{"formula": "Am4O3Br4", "sg": "Pmm2", "xc": "r²SCAN+rVV10", "calculated Eg (with SOC) [eV]": 0.00}
{"formula": "Li2CdGe", "sg": "#225", "xc": "DFT (r2SCAN)", "colour parameter L*": 88, "a* value": -5, "yellowness (b*)": -3, "CIELAB chroma C*": 6}
{"formula": "SrMnSbF", "sg": "#129", "xc": "hybrid DFT (HSE06)", "calculated VBM–CBM gap [eV]": 1.46}
{"formula": "Sc2CuGa3", "sg": "#69", "xc": "DFT (r2SCAN)", "maximum ρλ over the transport axes [×10⁻¹⁶ Ω m²]": 14.7}
{"formula": "Mg8RhIr2", "sg": "Immm", "xc": "DFT (r2SCAN)", "colour parameter L*": 81, "a* value": -2, "yellowness (b*)": 7, "CIELAB chroma C*": 7}
{"formula": "La3As2Te", "sg": "P-3m1", "xc": "r²SCAN+rVV10", "calculated VBM–CBM gap [eV]": 0.00}
{"formula": "C2H12CuN8O8", "sg": "#15", "xc": "r²SCAN+rVV10", "Cu atomic magnetic moment μ(Cu) [Bohr magnetons]": 0.65}
{"formula": "Cr2F7", "sg": "#74", "xc": "r²SCAN+U", "maximum spin moment within an atomic sphere [Bohr magnetons]": 2.39}
{"formula": "Ca2Pt7Si12", "sg": "#147", "xc": "DFT (r2SCAN)", "mean net atomic charge of Ca from Bader analysis [e]": 1.42, "mean net atomic charge of Pt from Bader analysis [e]": -1.80, "mean net atomic charge of Si from Bader analysis [e]": 0.81}
{"formula": "Rb2AgHCl6", "sg": "#14", "xc": "r²SCAN+rVV10", "mean Bader atomic volume of rubidium [Å3]": 28.3, "mean Bader atomic volume of silver [Å3]": 17.6, "mean Bader atomic volume of hydrogen [Å3]": 2.5, "mean Bader atomic volume of chlorine [Å3]": 30.9}
{"formula": "K2UZr2Te6", "sg": "#12", "xc": "r²SCAN+rVV10", "mean Bader atomic volume of potassium [Å3]": 22.6, "mean Bader atomic volume of uranium [Å3]": 23.4, "mean Bader atomic volume of zirconium [Å3]": 15.9, "mean Bader atomic volume of tellurium [Å3]": 46.5}
{"formula": "C2H6ClN5", "sg": "#19", "xc": "r²SCAN+rVV10", "electron m* (∥ a) [m0]": 3.1, "electron mass parallel to the b-axis [m0]": 9.6}